Compound	System	Functional	Remark	Result
a free-standing (110) film of 6 cation layers cut from tetragonal (P42/nmc) ZrO2	indexed on a 3.6 × 3.6 × 5.2 Å cell, with 2 × (O replaced by NH) on each face per 26 Å² cell	r²SCAN+rVV10	not checked against measurements; it may have no barrier to the lower form; only metastable	effective coordination number (ECN) in cation layer 1 from the surface, top and bottom averaged 5.0; effective coordination number (ECN) in cation layer 2 from the surface, top and bottom averaged 6.7; effective coordination number (ECN) in cation layer 3 from the surface, top and bottom averaged 6.5
m-Hf<sub>0.5</sub>Zr<sub>0.5</sub>O<sub>2</sub> (101) slab in vacuum (P21/c, 12 cation layers)	Hf and Zr in alternate planes, bare	r²SCAN+rVV10	not checked against measurements	effective coordination number (ECN) in cation layer 1 from the surface, top and bottom averaged 4.8; effective coordination number (ECN) in cation layer 2 from the surface, top and bottom averaged 5.9; effective coordination number (ECN) in cation layer 3 from the surface, top and bottom averaged 6.8; effective coordination number (ECN) in cation layer 4 from the surface, top and bottom averaged 6.7; effective coordination number (ECN) in cation layer 5 from the surface, top and bottom averaged 6.7; effective coordination number (ECN) in cation layer 6 from the surface, top and bottom averaged 6.7
a free-standing (001) film of 6 cation layers cut from monoclinic (P21/c) HfO2	with 2 HCl taken up on each face per 26 Å² cell	r²SCAN+rVV10	not checked against measurements	effective coordination number (ECN) in cation layer 1 from the surface, top and bottom averaged 6.7; effective coordination number (ECN) in cation layer 2 from the surface, top and bottom averaged 6.6; effective coordination number (ECN) in cation layer 3 from the surface, top and bottom averaged 6.7